Compound  System  Theory  Remark  Change in transition-state energy from the clean surface, with both energies relative to the gas [eV]
dissociation of adsorbed RuOF4 into adsorbed RuF4 and O on B-precovered Ru(0001) (23.6 B atoms per nm²)  slab cell with a surface area of 1.02 nm²  r²SCAN+rVV10//rev-vdW-DF2  the same calculation in rev-vdW-DF2 missed its lab check on clean surfaces' barriers; the layer has a lower arrangement that the search missed; the surface itself rearranges; the layer rearranges into a higher form than its reference, and a lower one may exist; the search may have missed a lower arrangement of the layer; it binds differently on the clean surface; further bonds break past the saddle  0.11
surface reaction MoOCl4_ads → MoCl4_ads + O_ads on Mo(321) with 5.4 × 10¹⁴ cm⁻² of preadsorbed Si  1.11 nm² cell  RPBE//rev-vdW-DF2  the barrier may be too high, as the path starts above the reactants' lowest state; the clean surface's value is doubtful; further bonds break past the saddle  2.86
HCOOH* → CHOH* + O* on Ir(111) precovered with 1.9 hfac nm⁻²  1.61 nm² cell, hfac: hexafluoroacetylacetonate  RPBE//rev-vdW-DF2  the clean surface's cell may differ in width  0.58